When Ga5AlP3As3 (Pm) is calculated with DFT (PBE), the lattice parameter along the a axis is 5.614 angstrom, the unit-cell edge length b is 3.979 angstrom and the c-axis lattice parameter is 11.94 angstrom.